First-principles data

With rev-vdW-DF2, we obtain for SiClOH adsorbed on Si-terminated Mo3Si(110) a Bader net charge Q_ads of -0.21 e, a ΔΦ (after minus before adsorption) at one adsorbate per 1.35 nm² of 0.07 eV and a highest harmonic wavenumber of the adsorbate of 3579 cm^-1. Calculations on BF3 on the α-cristobalite SiO2(101) facet with 4.9 Si–CH3 moieties per nm² (coverage 0.61 per nm², intact) with r²SCAN+rVV10 yield a sum of the net atomic Bader charges over the adsorbate of -0.04 e and an adsorbate-induced shift of the vacuum level of 0.07 eV. With rev-vdW-DF2, we obtain for Co(CO)(NO) on Co(0001) (remark: a ligand is bound by another atom than usual) a Bader net charge Q_ads of -1.04 e, a ΔΦ (after minus before adsorption) at one adsorbate per 0.85 nm² of 0.01 eV and a highest harmonic wavenumber of the adsorbate of 1378 cm^-1. With rev-vdW-DF2, we obtain for C2 adsorbed on O-precovered Ru(0001) with 3.9 O atoms per nm² (1.02 nm² cell) a Bader net charge Q_ads of -0.93 e, a Δφ on adsorption of 0.27 eV and a highest harmonic wavenumber of the adsorbate of 1262 cm^-1. With r²SCAN+rVV10, we obtain for ZnEt2 adsorbed on TiN(111), with a full layer of O in the places of the next N, and H on one O in three (coverage 0.62 per nm², intact) (remark: an idealized termination) a sum of the net atomic Bader charges over the adsorbate of 0.02 e and a ΔΦ of 0.34 eV. Calculations on RuCp2 adsorbed on fluorinated rutile TiO2(110), with 5.2 terminal F and 5.2 bridging F per nm² (coverage 0.87 per nm², intact) with r²SCAN+rVV10 (remark: the gap nearly closes, so it's sensitive to the cell and method; the surface is metastable, as it has a lower form) yield a sum of the net atomic Bader charges over the adsorbate of 0.52 e, an adsorbate-induced shift of the vacuum level of -2.03 eV and an absolute Hirshfeld spin moment of the adsorbate of 0.46 Bohr magnetons. With r²SCAN+rVV10, we obtain for SiMeCl3 adsorbed on hydroxylated monoclinic HfO2(-111), with 2.3 terminal OH and 2.3 bridging OH per nm² (coverage 0.76 per nm², intact) (remark: at best metastable, as a reacted form is lower in r2SCAN+rVV10) a sum of the net atomic Bader charges over the adsorbate of 0.07 e and an adsorbate-induced shift of the vacuum level of 0.06 eV. Calculations on CH3CC adsorbed on Al/Rh-terminated RhAl(110) with rev-vdW-DF2 yield a Bader net charge Q_ads of -1.06 e, a ΔΦ (after minus before adsorption) at one adsorbate per 1.01 nm² of -0.42 eV and a highest harmonic wavenumber of the adsorbate of 2999 cm^-1. Calculations on CoCp2 adsorbed on fluorinated wurtzite ZnO(10-10), with 11.9 F per nm² (coverage 0.75 per nm², intact) with r²SCAN+rVV10 (remark: a self-trapped state could be lower; the gap nearly closes, so it's sensitive to the cell and method; the surface is metastable, as it has a lower form) yield a sum of the net atomic Bader charges over the adsorbate of 0.94 e, an adsorbate-induced shift of the vacuum level of -3.28 eV and an absolute Hirshfeld spin moment of the adsorbate of 0.00 Bohr magnetons. Calculations on Rh(cyclo[CCHCHCHCH])(C2H4)2 on Rh(211) with rev-vdW-DF2 yield a Bader net charge Q_ads of -0.29 e, a ΔΦ (after minus before adsorption) at one adsorbate per 1.78 nm² of -0.67 eV and a highest harmonic wavenumber of the adsorbate of 3106 cm^-1. Calculations on SiC adsorbed on Al/Ir-terminated IrAl(110) with rev-vdW-DF2 yield a Bader net charge Q_ads of -0.90 e, a ΔΦ (after minus before adsorption) at one adsorbate per 1.02 nm² of -0.08 eV and a highest harmonic wavenumber of the adsorbate of 842 cm^-1. With rev-vdW-DF2, we obtain for Ru(OH) adsorbate on RuAl(100), Al-terminated a Bader net charge Q_ads of -2.14 e, a ΔΦ (after minus before adsorption) at one adsorbate per 1.07 nm² of 0.93 eV and a highest harmonic wavenumber of the adsorbate of 3668 cm^-1.